Calculated properties

amorphous SiO2 with 4.1 OH per nm², reaction OH* + iPrOH → OiPr* + H2O (iPrOH = isopropanol), 1.45 nm² cell, gas at 10 Pa by transition-state theory on r²SCAN+rVV10 (remark: this method missed its lab check on sticking probabilities; one patch of a glass that a learned potential made; the slab has a lower form) → log10 of the net rate per site in s⁻¹, ignoring competing reactions (150 °C) -4.8, log10 of the net rate per site in s⁻¹, ignoring competing reactions (250 °C) -4.1, log10 of the net rate per site in s⁻¹, ignoring competing reactions (350 °C) -3.7, log10 of the net rate per site in s⁻¹, ignoring competing reactions (450 °C) -3.4
amorphous Si3N4, surface groups: 4.3 NH2/nm² + 4.3 NH/nm², reaction N-H* + Ru(cymene)(chd) → N-Ru(cymene)(chd·H)* (Ru(cymene)(chd) = (1,3-cyclohexadiene)(p-cymene)ruthenium) at a full inhibitor layer of acetic acid (bound by AcOH + NH2* → C2H3O2* + NH3; 4.3 per nm²), cell footprint 1.16 nm², gas pressure set to 10 Pa by transition-state theory on r²SCAN+rVV10 (remark: not checked against measurements; a spectator ligand has slipped on or left its metal; its edge-sharing tetrahedra may be unusually reactive; one patch of a glass that a learned potential made; the product can fall back, so it assumes a further step that takes 1 s; the slab has a lower form; with estimated vibrations) → log10 of the net rate per site in s⁻¹, ignoring competing reactions (150 °C) -27.6, log10 of the net rate per site in s⁻¹, ignoring competing reactions (250 °C) -25.2, log10 of the net rate per site in s⁻¹, ignoring competing reactions (350 °C) -23.6